DFT results

Tl(0001) bonded to In₂O₃(110) (bixbyite type) was studied in r2SCAN+rVV10 (remark: this method failed a lab check: a work of adhesion's change between two substrates), where its work of interfacial separation per unit area equals 1.11 J/m², its interfacial work of adhesion (bounded above by 2γ of the metal) equals 0.938 J/m² and its equilibrium wetting angle θ_eq equals 0 degrees.